## La2MnZnAs2O2 in P-4m2, No. 115
r2SCAN meta-GGA results
mean vibrational wavenumber of the La sublattice: 132 cm^-1
mean vibrational wavenumber of the Mn sublattice: 169 cm^-1
mean vibrational wavenumber of the Zn sublattice: 136 cm^-1
mean vibrational wavenumber of the As sublattice: 151 cm^-1
mean vibrational wavenumber of the O sublattice: 365 cm^-1

## Ac2O2Se in P-3m1, No. 164
r2SCAN meta-GGA results
mean vibrational wavenumber of the Ac sublattice: 104 cm^-1
mean vibrational wavenumber of the O sublattice: 325 cm^-1
mean vibrational wavenumber of the Se sublattice: 130 cm^-1

## C8H20Cu3N2O14P4 in P-1, No. 2
r2SCAN+rVV10 results
mean vibrational wavenumber of the N sublattice: 791 cm^-1
mean vibrational wavenumber of the H sublattice: 1707 cm^-1
mean vibrational wavenumber of the Cu sublattice: 210 cm^-1
mean vibrational wavenumber of the C sublattice: 819 cm^-1
mean vibrational wavenumber of the P sublattice: 612 cm^-1
mean vibrational wavenumber of the O sublattice: 501 cm^-1

## ZnMnO3 in R-3, No. 148
r2SCAN+U results
mean vibrational wavenumber of the Zn sublattice: 174 cm^-1
mean vibrational wavenumber of the Mn sublattice: 346 cm^-1
mean vibrational wavenumber of the O sublattice: 472 cm^-1

## TiP2O6F2 in P-3
r2SCAN+rVV10 results
mean vibrational wavenumber of the Ti sublattice: 328 cm^-1
mean vibrational wavenumber of the P sublattice: 651 cm^-1
mean vibrational wavenumber of the O sublattice: 520 cm^-1
mean vibrational wavenumber of the F sublattice: 376 cm^-1

## Mg2Al17 in R-3m
r2SCAN meta-GGA results
mean vibrational wavenumber of the Mg sublattice: 130 cm^-1
mean vibrational wavenumber of the Al sublattice: 215 cm^-1

## V3As2O9 in P4bm, No. 100
r2SCAN+U+rVV10 results
mean vibrational wavenumber of the V sublattice: 346 cm^-1
mean vibrational wavenumber of the As sublattice: 231 cm^-1
mean vibrational wavenumber of the O sublattice: 457 cm^-1

## ZnFeF5·2H2O in Imma
r2SCAN+U results
mean vibrational wavenumber of the Zn sublattice: 176 cm^-1
mean vibrational wavenumber of the Fe sublattice: 283 cm^-1
mean vibrational wavenumber of the O sublattice: 399 cm^-1
mean vibrational wavenumber of the H sublattice: 1673 cm^-1
mean vibrational wavenumber of the F sublattice: 283 cm^-1

## Ho2O2Se in P-3m1, No. 164
r2SCAN meta-GGA results
mean vibrational wavenumber of the Ho sublattice: 137 cm^-1
mean vibrational wavenumber of the O sublattice: 417 cm^-1
mean vibrational wavenumber of the Se sublattice: 156 cm^-1

## AgCo2F6 in P-1, No. 2
r2SCAN+U results
mean vibrational wavenumber of the Ag sublattice: 132 cm^-1
mean vibrational wavenumber of the Co sublattice: 221 cm^-1
mean vibrational wavenumber of the F sublattice: 264 cm^-1

## hexagonal perovskite Ba3MgRu2O9
r2SCAN meta-GGA results
mean vibrational wavenumber of the Ba sublattice: 101 cm^-1
mean vibrational wavenumber of the Mg sublattice: 308 cm^-1
mean vibrational wavenumber of the Ru sublattice: 263 cm^-1
mean vibrational wavenumber of the O sublattice: 399 cm^-1

## Y3Pd2Si3 in Cmcm, No. 63
r2SCAN meta-GGA results
mean vibrational wavenumber of the Y sublattice: 142 cm^-1
mean vibrational wavenumber of the Pd sublattice: 114 cm^-1
mean vibrational wavenumber of the Si sublattice: 261 cm^-1

## Rb3Sn2(SO4)2Cl3 in C2/m, No. 12
r2SCAN meta-GGA results
mean vibrational wavenumber of the Rb sublattice: 73 cm^-1
mean vibrational wavenumber of the Sn sublattice: 102 cm^-1
mean vibrational wavenumber of the S sublattice: 671 cm^-1
mean vibrational wavenumber of the Cl sublattice: 123 cm^-1
mean vibrational wavenumber of the O sublattice: 488 cm^-1

## Sr6AlRu2O12 in C2/m, No. 12
r2SCAN meta-GGA results
arithmetic mean of the phonon frequencies: 300 cm^-1
first-moment Debye temperature: 575 K
maximum phonon gap: 50 cm^-1
zero-point energy: 55.8 meV atom⁻¹
cV(298 K): 0.454 J g⁻¹ K⁻¹

## Bi2FeSnO6 in P21/c, No. 14
r2SCAN+U results
mean vibrational wavenumber of the Bi sublattice: 99 cm^-1
mean vibrational wavenumber of the Fe sublattice: 186 cm^-1
mean vibrational wavenumber of the Sn sublattice: 207 cm^-1
mean vibrational wavenumber of the O sublattice: 368 cm^-1

## FeSbO2F2 in C2/c, No. 15
r2SCAN+U results
mean vibrational wavenumber of the Fe sublattice: 263 cm^-1
mean vibrational wavenumber of the Sb sublattice: 161 cm^-1
mean vibrational wavenumber of the O sublattice: 427 cm^-1
mean vibrational wavenumber of the F sublattice: 284 cm^-1

## KUO3I in P21/m, No. 11
r2SCAN meta-GGA results
mean vibrational wavenumber of the K sublattice: 101 cm^-1
mean vibrational wavenumber of the U sublattice: 145 cm^-1
mean vibrational wavenumber of the O sublattice: 394 cm^-1
mean vibrational wavenumber of the I sublattice: 70 cm^-1

## Na5SnP3 in P21/c, No. 14
r2SCAN meta-GGA results
mean vibrational wavenumber of the Na sublattice: 147 cm^-1
mean vibrational wavenumber of the Sn sublattice: 132 cm^-1
mean vibrational wavenumber of the P sublattice: 211 cm^-1

## LaCrSbO6 in Cc, No. 9
r2SCAN+U results
mean vibrational wavenumber of the La sublattice: 113 cm^-1
mean vibrational wavenumber of the Cr sublattice: 339 cm^-1
mean vibrational wavenumber of the Sb sublattice: 234 cm^-1
mean vibrational wavenumber of the O sublattice: 443 cm^-1

## CrV3Se6 in P-1, No. 2
r2SCAN meta-GGA results
mean vibrational wavenumber of the Cr sublattice: 187 cm^-1
mean vibrational wavenumber of the V sublattice: 181 cm^-1
mean vibrational wavenumber of the Se sublattice: 149 cm^-1

## half-Heusler ScRhTe
r2SCAN meta-GGA results
mean vibrational wavenumber of the Sc sublattice: 216 cm^-1
mean vibrational wavenumber of the Rh sublattice: 140 cm^-1
mean vibrational wavenumber of the Te sublattice: 140 cm^-1

## Y2CBr2 in R-3m
r2SCAN+rVV10 results
mean vibrational wavenumber of the Y sublattice: 164 cm^-1
mean vibrational wavenumber of the C sublattice: 409 cm^-1
mean vibrational wavenumber of the Br sublattice: 122 cm^-1

## A15 V3Ir
r2SCAN meta-GGA results
mean vibrational wavenumber of the V sublattice: 248 cm^-1
mean vibrational wavenumber of the Ir sublattice: 140 cm^-1

## LiGa(SeO3)2 in I-42d, No. 122
r2SCAN meta-GGA results
mean vibrational wavenumber of the Li sublattice: 375 cm^-1
mean vibrational wavenumber of the Ga sublattice: 226 cm^-1
mean vibrational wavenumber of the Se sublattice: 259 cm^-1
mean vibrational wavenumber of the O sublattice: 454 cm^-1